Calculated properties

[SCAN] MgLaCd (space group Cmcm) (remark: doubtful: it includes the strain energy of another functional's geometry): mixing energy relative to MgLa2 and MgCd2 in the I4/mmm structure = -223.2 meV per atom